{"formula": "cubic PbZrBa2O6", "sg": "Fm-3m", "case": "-3% biaxial strain in the (001) plane", "xc": "DFT (PBE)", "calculated band gap [eV]": 2.39}
{"formula": "monoclinic Ti3SrBa2O9", "sg": "Pm", "case": "+1.2% biaxial strain in the (001) plane", "xc": "WC", "CBM effective mass [m_0]": 0.58}
{"formula": "orthorhombic Ni3Pt4Fe3Mn2", "sg": "Amm2", "case": "+3% uniaxial strain along [001]", "xc": "rSCAN", "magnetic moment [μB/atom]": 1.76}
{"formula": "Eu2HgIn", "sg": "Fm-3m", "xc": "DFT (PBE)", "unit-cell parameter a [Å]": 7.843, "mass density [g/cc]": 8.527, "⟨d_NN⟩ [Å]": 3.396}